Computed values

* Ru$_{3}$Zn in P$\bar{6}$m2, #187, ε$_{biax}$ = +2% in the (10$\bar{1}$0) plane: r2SCAN+SOC density of states within about 0.2 eV of the Fermi level 0.580 states/eV per atom, mean Fermi velocity 5.022 10⁵ m/s
* Ga2ZnSTe2Se in P1, biaxial ε∥ = -0.8%, (100) plane: PBEsol volume 26 Å³/atom
* GaSrZn$_{2}$ in R$\bar{3}$m, #166: PBEsol density 5.418 g/cm³, mean distance to the nearest neighbour 2.741 Å, lattice constant a 4.311 Å, lattice constant c 16.46 Å, mean distance from the Zn site to its 6 nearest neighbours 2.669 Å
* O$_{2}$S in P2$_{1}$2$_{1}$2$_{1}$, #19: TPSSh theoretical smallest direct gap 4.263 eV
* AuCoCu in P3m1, #156: HSE06 volume 15 Å³/atom
* CrCo3Ni in Cm: r2SCAN (remark: doubtful) density of states within about 0.4 eV of the Fermi level 0.973 states/eV per atom, spin polarisation near the Fermi level -51.97 %, highest zone-centre vibration of the computed cell 274.9 cm⁻¹, largest spin moment on one atom 2.586 μB, energy of mixing from CrCo4 and CrNi4 in the I4/m structure -14.45 meV/atom
* Ag$_{2}$Ca$_{2}$F$_{2}$SeTe in P4mm, #99: HSE06 (remark: without LO-TO splitting) top optical phonon 287 cm-1
* Fe$_{4}$TaTi in F$\bar{4}$3m, #216: SevenNet-0 (machine-learned potential) longitudinal speed of sound in a polycrystal 4.577 km/s, transverse speed of sound in a polycrystal 2.248 km/s, elastic Debye temperature 321.1 K